Computed values

orthorhombic Fe3B (Pnma), interstitial Co
functional: r²SCAN
change in total magnetic moment of the cell on adding one Co atom: 2.15 μB

Sc₃Tc (21-32) (P6₃/mmc)
functional: r2SCAN+rVV10
remark: perhaps lowered by a distortion
surface energy σ: 1.37 J/m²